Calculated properties

## fivefold site of CrF₃(011̄2), reaction Cr(hfac)* + F* + Hhfac(g) → Cr(hfac)2* + HF(g) at a top Cr atom (originally bonded to 5 F), 1.27 nm² cell
RPBE//r2SCAN+rVV10 results
remark: not checked against measurements; a state may be metastable
energy change on ligand uptake: 1.92 eV

## single Cs impurity in porous organosilicate glass (SiCOH) with methyl groups numbering two-thirds of the Si atoms, Fermi level at mid-gap
DD-PBE0 on r2SCAN geometries results
remark: not checked against measurements; the glass is a bond-switching model
stable charge state q: 1 e

## amorphous In-Ga-Zn oxide (In:Ga:Zn = 3:2:1), O atom (bonded to 1 In, 1 Ga and 1 Zn; 3.82 Å from the defect) at interstitial H (charge +1; as a hydroxyl; nearest metals In at 2.4 Å, In at 2.6 Å, Ga at 3.0 Å, In at 3.1 Å and In at 3.3 Å)
HSE06 on r2SCAN geometries results
remark: such values missed their lab check; a learned potential made the glass
C_Q(¹⁷O): 3.88 MHz

## P on Si's site with added H near the interface of Si4O5N2 on Si(001), 7.7 Å into the Si from interface 1
r2SCAN meta-GGA results
remark: one site in one model; not checked against measurements
passivation reaction energy referenced to molecular H₂ (E_F at Si mid-gap, negative = exothermic): 1.02 eV

## PtCl2(CO)2 adsorbed on Si-terminated PtSi(011) (axes b < a < c) precovered with 15.8 Si per nm², 1.58 nm² cell
rev-vdW-DF2 results
remark: the surface itself rearranges; an adsorbed state may be short-lived; the search may have missed a lower arrangement of the layer
net Bader charge of the adsorbate: -2.54 e
ΔΦ_ads: 0.43 eV
highest harmonic vibrational frequency of the adsorbate: 1746 cm-1

## HfCp(NMe2)3 adsorbed on hydroxylated bixbyite In2O3(111), with 3.4 bridging OH per nm², coverage 0.56 per nm², intact
rev-vdW-DF2//r2SCAN+rVV10 results
remark: not checked against measurements; a bond of the surface opens
binding energy to the surface (negative if bound): -1.07 eV

## monoclinic gallia, Si–O defect pair (Si_Ga–Oᵢ), charge -1, at a 4-fold site of Ga, C1 symmetry, local vibrational mode: the 2nd highest of 3
r2SCAN meta-GGA results
remark: its lab check passed, but had no case like this; the structure may be metastable in r2SCAN
harmonic vibrational frequency: 871 cm-1
harmonic vibrational frequency with silicon-30 substituted for the defect's silicon-28 atom: 869 cm-1
harmonic vibrational frequency with ¹⁸O substituted for ¹⁶O at the defect O atom: 865 cm-1
harmonic LVM frequency (¹⁸O instead of ¹⁶O on one atom 2.34 Å away from the defect oxygen): 854 cm-1

## AlTiN₂ (space group I4₁/amd), C interstitial (Cᵢ), most stable site, C takes a site of N and pushes that atom out, C next to 1 N, host N displaced off the lattice sites
r2SCAN meta-GGA results
net Bader charge of carbon: -0.85 e
QTAIM atomic basin volume of C: 8.7 Å3